We ran rev-vdW-DF2 with HSE06 band edges on interstitial Co in Al3GaP4 (P-43m, cubic) (chemically ordered alloy, elemental reservoirs (Δμi = 0 for all species)) (remark: a lower state may be missing; not checked against measurements) and found that its E_form (EF at midgap) is 1.91 eV and its ground-state defect charge for EF − EV = Eg/2 is 1 e.
When GaN (wurtzite), Lu content 33.3% of cation sites (film orientation (0001), biaxial strain -2%, one Ga32Lu16N48 SQS, switching path: uniform, via layered hexagonal) is calculated with r²SCAN (remark: the same calculation in r2SCAN+rVV10 missed its lab check; real films switch at far lower fields), the homogeneous-switching coercive field from the path's steepest slope, forward is 36.0 MV/cm and the intrinsic coercive field from the maximum slope of the switching path, backward is 38.1 MV/cm.
When Ge_Co in CoSi2(110) (top surface layer, Co/Si-terminated) is calculated with BEEF-vdW on rescaled rev-vdW-DF2 geometries (remark: the same calculation in rev-vdW-DF2 missed its lab check on pure metals), the incorporation energy of Ge in place of Co with respect to crystalline Ge and ferromagnetic crystalline Co is 0.53 eV and the energy change on moving the impurity to this site from an equivalent site 3.8 Å below the surface is -1.96 eV.
When initially bare 4H-SiC(11-20), after adsorbing 14.9 O per nm² (1.07 nm² cell) is calculated with r²SCAN+rVV10 (remark: a lower structure may exist; a rebuilt layer, which a real surface needn't reach; from a provisional projection), the average O–Si ICOHP of added O bonded to 2 Si is -8.76 eV and the mean ICOBI per O–Si bond, added O with 2 Si neighbors is 0.77.
When Au (Fm-3m, cubic) (fully relaxed (111)[1-10] shear deformation) is calculated with r²SCAN, the strain perpendicular to the slip plane at a shear strain of 9.4% is 1.1 %, the strain perpendicular to the slip plane at a shear strain of 10.5% is 1.4 % and the strain perpendicular to the slip plane at a shear strain of 14% is 2.2 %.
When MgZnO2:Sb (space group Pmc2₁) with Sb substituting 6.25% of Mg, [Sb_Mg] = 1.3×10²¹ cm⁻³ (ordered alloy host, neutral periodic dopants, undoped r2SCAN lattice kept, Wyckoff site symmetry m, no SOC) is calculated with LAK on r²SCAN geometries (remark: not checked against measurements; another form is close in energy, and other methods may prefer it), the shift of the valence band maximum on doping, referenced to the host atomic cores is -0.032 eV, the remaining spectral weight at the top of the valence band is 87 %, the proportion of the VBM wavefunction residing on Sb is 0.1 %, the ΔEC on doping (host-core aligned) is 0.301 eV, the fraction of spectral weight preserved at the conduction band edge is 80 % and the projection of the CBM state onto Sb is 9.2 %.
When a defect pair of Y substituting for Hf and Ta substituting for Hf in ferroelectric orthorhombic HfO2 (charge +1, spin 1/2, about C1 symmetry, nucleus: Ta with 7 O at 1.92 to 2.25 Å, part of the defect, 4.84 Å from the atom with the most spin) is calculated with HSE06 (remark: transition-metal guests' couplings missed their lab check; the electron may be partly the host's own; the isotropic part lacks core polarization; in a test radical the isotropic part was over 25% off the all-electron value), the tantalum-181 axial hyperfine constant (A∥ − a)/2 is 0.16 MHz.
We ran PBEsol on Ar at the Σ13 (510)[001] STGB in bcc Mo (solute concentration at the boundary of 1 atom/0.76 nm²) (remark: only its sign in r2SCAN was checked against measurements) and found that its ΔW_sep per solute atom (Rice-Wang), solute at the most stable site of either fracture surface, negative for embrittlement is -5.84 eV.
We ran RPBE on rescaled r²SCAN geometries on a free-standing 0.36 nm thick (101) film of Os2Al3 (I4/mmm) (6 atomic layers, both faces Al-terminated and cut 0.59 Å above the next Al layer, 300 K, current along [010]) (remark: not checked against measurements) and found that its ballistic conductance per width G/W at -0.2 eV relative to the Fermi level is 1.69 G₀/nm, its ballistic conductance per width G/W at -0.1 eV relative to the Fermi level is 2.52 G₀/nm, its ballistic conductance per width G/W at +0.1 eV relative to the Fermi level is 2.20 G₀/nm and its ballistic conductance per width G/W at +0.2 eV relative to the Fermi level is 1.48 G₀/nm.
When a freestanding [100]-oriented nanowire, 1.02 nm in diameter, of SiTi (Pnma, orthorhombic) (36 atoms/cell, cell formula Ti18Si18) is calculated with r²SCAN (remark: this method missed its lab check on elements' work functions; magnetic here, unlike the bulk, perhaps spuriously), the Φ is 3.98 eV.
When an O atom (bonded to 1 In and 3 Zn; 3.10 Å from the defect) at an O vacancy (charge +2; the missing O was bonded to 4 Zn; nearest metals Zn at 1.9 Å, Zn at 2.0 Å, Zn at 2.1 Å, Zn at 2.9 Å and Zn at 3.3 Å) in amorphous indium zinc oxide with an atomic In:Zn ratio of 1:5 is calculated with HSE06 on r²SCAN geometries (remark: such values missed their lab check; a learned potential made the glass), the electric quadrupole coupling constant C_Q of the O-17 nucleus is 0.83 MHz.
We ran PBE0-D3(BJ)/SMD//B3LYP-D4 on H3PO4-assisted hydrolysis of the Si–N bond in the silicon nitride cluster model Si(NH2)3-NH2 in aqueous solution (associative attack at 1 molar etchant, with 3 more water molecules included explicitly) (remark: this method missed its lab check; ωB97M-V's Si-N barriers are far below those from measured etch rates) and found that its Gibbs free energy barrier at 25 °C (largest rise from the reactants or any preceding minimum) is 33.9 kJ/mol and its base-10 logarithm of the per-bond Eyring rate in s⁻¹ at 25 °C and an etchant concentration of 1 mol L⁻¹ is 6.9.